Al2Sc2YN5 (R3m, no. 160) / DFT (PBE) / mean electron effective mass: 0.33 electron masses
TiZrMg2O6 (Fm-3m, no. 225) / vdW-DF / mean electron effective mass: 0.29 electron masses